Calculated properties

| Compound | Symmetry | Case | Functional | Remark | Result |
|---|---|---|---|---|---|
| RuCoNiSi$_6$ | P3m1, no. 156 | -1.5% (0001) biaxial strain | GGA-PBEsol | - | density of states within about 0.2 eV of the Fermi level 0.367 states/eV per atom |
| HfNb2CN2 | P3m1 | +2% biaxial strain in the (11-20) plane | GGA-PBE | - | density of states within about 0.2 eV of the Fermi level 0.436 states/eV per atom |
| TaW$_2$N$_3$ | P-6m2, no. 187 | -1% (0001) biaxial strain | GGA-PBEsol | - | density of states within about 0.2 eV of the Fermi level 0.415 states/eV per atom |
| CaAu$_2$Si$_2$ | I4/mmm, no. 139 | external pressure of 6 GPa | rSCAN | - | density of states within about 0.2 eV of the Fermi level 0.240 states/eV per atom |
| C54 TiSi2 | Fddd | +2% uniaxial strain along [010], other dimensions held | LDA | - | density of states within about 0.2 eV of the Fermi level 0.373 states/eV per atom; energy relative to the unstrained cell 5.452 meV/atom; uniaxial stress, positive in tension 6.276 GPa |
| NiAs-type molybdenum mononitride | P6$_3$/mmc, no. 194 | - | GGA-PBE | - | density of states within about 0.2 eV of the Fermi level 0.808 states/eV per atom |
| Mo (molybdenum) | - | - | GGA-PBEsol | - | density of states within about 0.2 eV of the Fermi level 0.630 states/eV per atom; mean Fermi velocity 7.748 10⁵ m/s |
| NbTaC$_2$ | P4/mmm, no. 123 | - | LDA+SOC | - | density of states within about 0.2 eV of the Fermi level 0.342 states/eV per atom; mean Fermi velocity 8.374 10⁵ m/s |
| PtPdSi$_2$ | Pmc2$_1$, no. 26 | +3% shear, axes [010] and [100] | GGA-PBE | - | density of states within about 0.2 eV of the Fermi level 0.259 states/eV per atom; energy relative to the unstrained cell 3.187 meV/atom; shear stress 2.262 GPa |
| Fe2Co3Ni3 | P-4m2 | -3% biaxial strain in the (001) plane | PW91 | - | density of states within about 0.2 eV of the Fermi level 0.832 states/eV per atom; spin polarisation near the Fermi level -63.10 %; largest spin moment on one atom 2.809 μB |
| TiSi (titanium monosilicide) | Cmmm, no. 65 | -4.5% (001) biaxial strain | SCAN | - | density of states within about 0.2 eV of the Fermi level 0.455 states/eV per atom |
| hexagonal close-packed platinum | - | - | r²SCAN | - | density of states within about 0.2 eV of the Fermi level 1.731 states/eV per atom; mean Fermi velocity 4.044 10⁵ m/s |
| CeGa$_3$B$_3$ | R3m, no. 160 | - | GGA-PBEsol | - | density of states within about 0.2 eV of the Fermi level 1.110 states/eV per atom; spin polarisation near the Fermi level 79.51 %; largest spin moment on one atom 1.016 μB |
| Sb2O4Se | C2/m | at 6 GPa | TPSS | - | density of states within about 0.2 eV of the Fermi level 0.327 states/eV per atom |
| Cu5Sn3 | P-6m2 | on the lattice of Cu5Co3 | GGA-PBE | - | density of states within about 0.2 eV of the Fermi level 0.269 states/eV per atom |
| half-Heusler LuPtBi | F-43m, no. 216 | - | r²SCAN | - | density of states within about 0.2 eV of the Fermi level 0.051 states/eV per atom; shear modulus (Hill average) 45.84 GPa; Young's modulus (Hill average) 119.7 GPa; elastic constant C11 160.9 GPa; elastic constant C12 73.73 GPa; elastic constant C44 47.42 GPa |
| PdNi$_3$ | Fm-3m, no. 225 | external pressure of 6 GPa | GGA-PBE | - | density of states within about 0.2 eV of the Fermi level 1.497 states/eV per atom; mean Fermi velocity 2.515 10⁵ m/s; spin polarisation near the Fermi level -61.42 %; largest spin moment on one atom 0.637 μB |
| SnSi$_3$C$_2$Ge$_2$ | Cm, no. 8 | uniaxial strain ε = +1% along [100] | GGA-PBE | - | density of states within about 0.2 eV of the Fermi level 0.088 states/eV per atom; energy relative to the unstrained cell 1.101 meV/atom; uniaxial stress, positive in tension 2.148 GPa |
| Fe$_3$Co$_4$Pt | I4/mmm, no. 139 | - | RPBE | - | density of states within about 0.2 eV of the Fermi level 0.611 states/eV per atom; spin polarisation near the Fermi level -46.60 %; largest spin moment on one atom 2.826 μB |
| HfTiVN$_3$ | P3m1, no. 156 | +1.6% (11-20) biaxial strain | GGA-PBE | doubtful | density of states within about 0.2 eV of the Fermi level 0.533 states/eV per atom; energy relative to the unstrained cell 8.164 meV/atom; mean in-plane stress, positive in tension 8.032 GPa |
| CsN$_2$ | I4/mmm, no. 139 | in the unit cell of CsO$_2$ | r²SCAN | - | density of states within about 0.2 eV of the Fermi level 0.588 states/eV per atom; mean Fermi velocity 4.075 10⁵ m/s |
| ScAgCdAl | F-43m, no. 216 | - | GGA-PBEsol | - | density of states within about 0.2 eV of the Fermi level 0.380 states/eV per atom; mean Fermi velocity 6.380 10⁵ m/s |
| ScZrH4 | R-3m | - | r²SCAN | - | density of states within about 0.2 eV of the Fermi level 0.218 states/eV per atom |
| ZrCr$_2$N$_3$ | I4/mmm, no. 139 | - | GGA-PBEsol | not the ground state | density of states within about 0.2 eV of the Fermi level 0.488 states/eV per atom; spin polarisation near the Fermi level 39.48 %; shear modulus (Hill average) 155.0 GPa; Young's modulus (Hill average) 383.2 GPa; elastic constant C11 445.6 GPa; elastic constant C12 152.8 GPa |